Calculated properties

## monoclinic HfO2 (space group P21/c), Li-S pair (Li_i–S_O), charge +1, on the O site with 3 Hf at 2.04 to 2.14 Å, atom: S with 5 Hf at 2.37 to 3.27 Å, 7 O at 2.66 to 2.98 Å and 1 Li at 2.68 Å, part of the defect
HSE06 ΔSCF on r2SCAN geometries results
remark: such values missed their lab check, which had only other elements
core-level S 2p binding-energy shift (relative to S on O's site at charge 0): 0.27 eV

## zinc-blende BN, S-S pair (S_N–S_N), charge 0, atom: S with 4 B at 1.77 to 2.23 Å, part of the defect
HSE06 ΔSCF on r2SCAN geometries results
remark: such values missed their lab check, which had only other elements
core-level S 2p binding-energy shift (relative to S on N's site at charge +1): -2.11 eV

## cubic ZnS, missing Zn atom, charge -2, atom: S with 3 Zn at 2.26 Å, 2.2 Å from the defect
HSE06 ΔSCF on r2SCAN geometries results
remark: such values missed their lab check, which had only other elements
core-level S 2p binding-energy shift (relative to the perfect crystal): -1.65 eV

## low quartz (SiO2), S-Al pair (S_O–Al_Si), charge +3, atom: S with 2 O at 1.60 to 1.78 Å, part of the defect
HSE06 ΔSCF on r2SCAN geometries results
remark: such values missed their lab check, which had only other elements
core-level S 2p binding-energy shift (relative to S on O's site at charge 0): 6.89 eV

## wurtzite AlN (space group P63mc), S on N's site next to S on N's site, charge 0, atom: S with 4 Al at 2.14 to 2.25 Å, part of the defect
r2SCAN ΔSCF results
remark: such values missed their lab check, which had only other elements
core-level S 2p binding-energy shift (relative to S on N's site at charge +1): -1.36 eV
initial-state part of the S 2p shift (relative to S on N's site at charge +1): -1.11 eV
final-state (screening) part of the S 2p shift (relative to S on N's site at charge +1): -0.25 eV